DFT results

We ran DFT-r2SCAN on the (0001) surface of Sc4Pt2Ag in R-3m (14.8 Å film) and found that its mean distance to the nearest neighbour is 2.785 Å, its distance between the film's outermost nuclei is 13.16 Å and its shortest distance between two atoms is 2.743 Å.
We ran DFT-PBEsol on Al$_{3}$MnSc$_{3}$Si$_{2}$(10$\bar{1}$0) surface in P$\bar{6}$2m (5.7 Å film) (remark: not the ground state) and found that its density of states within about 0.2 eV of the Fermi level is 0.680 states/eV per atom, its spin polarisation near the Fermi level is -31.83 % and its largest spin moment on one atom is 1.500 μB.